Computed values

HSE06@PBE run on InGaSSe in R3m, rhombohedral, 2D slab, layer count 1 (remark: doubtful) finished: valence band maximum below the vacuum level = 6.89 eV
LDA run on Ga2SeS in R3m, rhombohedral, 2D slab, layer count 1 (remark: doubtful) finished: valence band maximum below the vacuum level = 6.16 eV
PBEsol run on (110)-oriented LuNaSSe surface in I4_1md, tetragonal, 11.9 Å thick layer finished: valence band maximum below the vacuum level = 4.94 eV
HSE06 run on HfTiO4 (hafnium titanate) in I-4m2, tetragonal, (100) surface plane, 5.8 Å thick layer finished: valence band maximum below the vacuum level = 7.69 eV
r²SCAN+D3(BJ) run on WMoS3Se in Cm, monoclinic, 2D slab, layer count 1 (remark: doubtful) finished: valence band maximum below the vacuum level = 6.06 eV
PBEsol run on (100)-oriented Y2Sc3N5 surface in C2/m, monoclinic, 14.2 Å thick layer finished: valence band maximum below the vacuum level = 3.12 eV
PBE+D3(BJ) run on HfSSe in P3m1, trigonal, 2D slab, layer count 1 finished: valence band maximum below the vacuum level = 5.70 eV
rVV10 run on HfTiS2Se2 in P2/m, monoclinic, 2D slab, N = 2 layers finished: valence band maximum below the vacuum level = 5.70 eV
LDA run on ZnSnSb2 (zinc tin antimonide) in R3m, rhombohedral, (11-20) surface plane, 4.4 Å thick layer finished: valence band maximum below the vacuum level = 4.89 eV
LDA run on GeSb2Te4 in R3m, sheet, 1 layer (remark: doubtful) finished: valence band maximum below the vacuum level = 5.33 eV
PBE run on K2S in Fm-3m, (111) surface, 17.0 Å film finished: valence band maximum below the vacuum level = 3.06 eV
rVV10 run on β-lead monoxide in Pbcm, orthorhombic, 2D slab, layer count 1 finished: valence band maximum below the vacuum level = 4.88 eV
PBE run on TlF (thallous fluoride), 2D slab finished: valence band maximum below the vacuum level = 5.68 eV
LDA run on MgZn2O3 in P3m1, (11-20) surface, 4.8 Å film finished: valence band maximum below the vacuum level = 5.92 eV
PBE run on HfO2 in Pca21, (100) surface, 5.3 Å film finished: valence band maximum below the vacuum level = 7.22 eV
r2SCAN run on Sb4Se3Te3 in P2/m, monoclinic, 2D slab, layer count 1 finished: valence band maximum below the vacuum level = 5.13 eV
r²SCAN+D3(BJ) run on PbF4 (lead(IV) fluoride) in I4/mmm, tetragonal, 2D slab, N = 3 layers finished: valence band maximum below the vacuum level = 11.20 eV
PBE run on GaTe in R3m, sheet, 4 layers (remark: doubtful) finished: valence band maximum below the vacuum level = 4.64 eV [observed: GaTe (C2/m): ionisation energy = 4.95 eV]
r²SCAN+rVV10 run on GeBi2Te4 in R-3m, rhombohedral, 2D slab, N = 2 layers finished: valence band maximum below the vacuum level = 5.09 eV
LDA run on (11-20)-oriented In2AlP2As surface in P3m1, trigonal, 6.2 Å thick layer finished: valence band maximum below the vacuum level = 5.35 eV
RPBE run on (010)-oriented Sc4AlN5 surface in Immm, orthorhombic, 6.7 Å thick layer finished: valence band maximum below the vacuum level = 3.28 eV
LDA run on (010)-oriented AlGa3As4 surface in Cm, monoclinic, 7.9 Å thick layer finished: valence band maximum below the vacuum level = 5.48 eV
HSE06@PBE run on SnSiO4 in Cmmm, (010) surface, 12.9 Å film finished: valence band maximum below the vacuum level = 8.60 eV
r²SCAN+D3(BJ)-ATM run on MoSeTe, neutral Te_Se (site 1 of 2) in a sheet, supercell of 36 atoms (remark: doubtful) finished: valence band maximum below the vacuum level = 5.11 eV
LDA run on Janus SnSSe, 2D slab, N = 3 layers (remark: doubtful) finished: valence band maximum below the vacuum level = 6.78 eV
PBE run on (110)-oriented rock-salt aluminium nitride surface, 7.2 Å thick layer finished: valence band maximum below the vacuum level = 4.41 eV [observed: AlN (P63mc): ionisation energy = 9.5 eV (air-exposed epitaxial film, unchanged after sputter and anneal, synchrotron ARUPS)]
PBEsol run on (11-20)-oriented BeZnS2 surface in R3m, rhombohedral, 5.4 Å thick layer finished: valence band maximum below the vacuum level = 6.27 eV
PBEsol run on (110)-oriented zinc-blende cadmium(II) sulfide surface in F-43m, cubic, 8.4 Å thick layer finished: valence band maximum below the vacuum level = 6.06 eV [observed: CdS (phase not stated): ionisation energy = 6.7 eV (single crystal, (110) face, 1x1 surface)]
LDA run on ScSbTe3 in P2/m, monoclinic, 2D slab, layer count 1 finished: valence band maximum below the vacuum level = 5.44 eV
HSE06@PBE run on Si (elemental silicon) in C2/m, monoclinic, (100) surface plane, 10.4 Å layer with hydrogen surface passivation finished: valence band maximum below the vacuum level = 5.21 eV
PBE run on Bi2Cl3I3, 2D slab (remark: doubtful) finished: valence band maximum below the vacuum level = 6.76 eV
PBE run on SnZnSe2 in R3m, rhombohedral, 2D slab, N = 2 layers (remark: doubtful) finished: valence band maximum below the vacuum level = 4.52 eV